DFT results

unsupported 6-cation-layer HfO<sub>2</sub> (101) slab cleaved from the tetragonal P42/nmc phase, indexed on a 3.6 × 3.6 × 5.2 Å cell, with 2 H2O taken up on each face, doped with 1 Ti for Hf per 45 Å² cell, dopants in the outermost cation layer at the face with the lower vacuum level before doping; PBEsol on r2SCAN+rVV10 geometries (remark: not checked against measurements; includes the doped film's leaving its phase); solution energy (taking up rutile TiO2 and giving off monoclinic HfO2) -0.320 eV per Ti